[r2SCAN] ordered CaS0.5Se0.5 (space group R-3m), ε_[0001] = +1.5%, uniaxial: calculated direct gap Eg,dir = 3.336 eV